Computed values

- MgZrIrIn (#216): optB86b-vdW hole eff. mass (directional harmonic avg.) 0.555 mₑ, VRH shear modulus G 48.97 GPa, Hill-averaged Young's modulus 131.2 GPa, single-crystal elastic constant C11 160.4 GPa, single-crystal elastic constant C12 124.7 GPa